According to r2SCAN-D4//ωB97X-D3(BJ), the gas-phase dissociative electron attachment e⁻ + Mg(OH)(OiPr) → Mg(OiPr) + OH⁻ (remark: not checked against measurements) has a thermodynamic threshold energy at 0 K of 2.81 eV.
According to ωB97M-V//ωB97X-D3(BJ), the gas-phase dissociative ionization e⁻ + GeH3(NEt2) → GeH3 + NEt2⁺ (rearranged) + 2 e⁻ (remark: not checked against measurements) has a thermodynamic threshold energy at 0 K of 8.01 eV.